First-principles data

rev-vdW-DF2 run on the reaction Hdmpd* → dmpd* + H* on Ru(10-15), Hdmpd: 2,4-dimethyl-1,3-pentadiene, dmpd: 2,4-dimethylpentadienyl (remark: not checked against measurements) finished: ΔE of reaction with adsorbates at infinite separation = -0.65 eV